Simulation summary

Calculations on an isolated system of one neutral indium atom and one neutral cesium atom (collision: head-on, energy: CM frame, electronic state: lowest found) with scalar-relativistic PBE0 (remark: not checked against measurements) yield a distance of closest approach at 1000 eV of 0.739 Å and a distance of closest approach at 3000 eV of 0.532 Å.

With ωB97M-V//r²SCAN+rVV10, we obtain for Mo(CO)6 adsorbed on a full inhibitor layer of pivalic acid (bound by tBuCOOH + OH* → C5H9O2* + H2O; 3.6 per nm²) on amorphous Al$_{2}$O$_{3}$ with 7.2×10¹⁴ OH/cm² (1.11 nm² of surface per supercell) (remark: not checked against measurements; one patch of a glass that a learned potential made; the slab has a lower form) an E$_{ads}$ of the molecule (negative = bound) of -0.41 eV.

With ωB97M-V/SMD//B3LYP-D4 with no outer waters, we obtain for [CoF$_{4}$(OH)(H$_{2}$O)]2− in water (octahedral structure, 2S + 1 = 1) a partial charge on Co from IAO population analysis of 1.58 e, an IAO charge per coordinated F (avg.) of -0.76 e, an IAO fragment charge of the hydroxido ligand of -0.64 e, an IAO charge on the water ligand of 0.11 e and an IAO partial charge of the most positively charged hydrogen atom of 0.426 e.

Calculations on CH$_{2}$CCHCCH* dissociation to CH$_{2}$CCHCC* + H* on the RhAl(110) surface exposing both Al and Rh with rev-vdW-DF2 (remark: this method missed its lab check) yield an E$_{TS}$ − E$_{IS}$, with the adsorbed reactant as initial state of 1.17 eV and a saddle-point energy with respect to the gaseous reactant of -2.14 eV.

Calculations on Ga_Ru at the (10$\bar{1}$2) CTB in Ru (ruthenium) (P6$_{3}$/mmc, #194) with PBEsol on r²SCAN geometries (remark: not checked against measurements; the reference site may not be converged) yield an E$_{seg}$ at the tighter in-plane site of the fault, negative for binding of -0.587 eV.

Calculations on the reaction Mo(CH2CHCH2)4(g) + 2 chd(g) → Mo(s) + 2 C6H6(g) + 4 CH3CHCH2(g) (chd: 1,3-cyclohexadiene) with optB88-vdW//rev-vdW-DF2 (remark: this method missed its lab check, putting depositions too far uphill) yield a reaction energy without zero-point or thermal corrections of -2.48 eV, a ΔG at 200 °C with each gas at 1 bar of -5.41 eV, a ΔG at 300 °C with each gas at 1 bar of -5.99 eV and a ΔG at 400 °C with each gas at 1 bar of -6.55 eV.

With PBEsol ΔSCF on r²SCAN+rVV10 geometries, we obtain for a C atom (in a molecule with no bond to the surface; bonded to 2 H, C and P) of intact adsorbed BuPO3H2 on low-cristobalite SiO$_{2}$ (101) facet terminated by single silanols at 4.9/nm² (adsorbed at a surface density of 0.61 × 10¹⁴ per cm²) (remark: its lab check passed, but had no case like this) a C 1s binding energy (referenced to the vacuum level of the adsorbate-free surface, calibrated to one measured line) of 290.78 eV.

Calculations on the etch step HF(g) → F (on 1 Hf) + H (on 1 O) (HF splitting its H-F bond, starting over Hf and O) on m-HfO$_{2}$($\bar{1}$11), clean surface (periodic surface cell, 1.31 nm² in area) with ωB97M-V//r²SCAN+rVV10 (remark: not checked against measurements) yield an adsorption energy of the unreacted molecule (negative = exothermic) of -0.30 eV and a ΔE$_{rxn}$ (separated reactants → product) of -2.23 eV.

With B2GP-PLYP-D3(BJ)//ωB97X-D3(BJ), we obtain for the gas-phase dissociative ionization e⁻ + GaCl3(NMe3) → GaCl2(NMe3)⁺ + Cl + 2 e⁻ (remark: not checked against measurements) a minimum energy thermochemically required for the reaction at 0 K of 10.82 eV.

With rev-vdW-DF2, we obtain for the reaction CHCHCHCHCHO* → CHCHCHCCHO* + H* on Ir(111) a length of the breaking C-H bond in the transition state of 1.42 Å, a TS imaginary mode frequency with a frozen slab (absolute value) of 642 cm⁻¹, a q$_{Bader}$(ads) at the TS of -0.69 e and a ZPE difference between transition state and initial state of -0.17 eV.

Calculations on F⁺ fragment ion production via e⁻ + Si(SiH$_{3}$)F → Si(SiH$_{3}$) + F⁺ + 2e⁻ in the gas phase with r²SCAN-D4//ωB97X-D3(BJ) (remark: not checked against measurements) yield a minimum energy thermochemically required for the reaction at 0 K of 23.39 eV.

With r²SCAN+rVV10, we obtain for the reaction N-H* + RuCp2 → N-Ru(C5H5)* + CpH (RuCp2 = bis(cyclopentadienyl)ruthenium) on β-Si$_{3}$N$_{4}$(0001) with 6.0 × 10¹⁴ cm⁻² OH and 6.0 × 10¹⁴ cm⁻² NH (1.50 nm² of surface per supercell) (remark: this method missed its lab check on barriers; a higher saddle may lie on the way; a lower path may exist; a structure isn't fully relaxed; the slab has a lower form) an activation barrier from the adsorbed state of 2.82 eV and an apparent barrier (transition state vs. separated reactants) of 2.13 eV.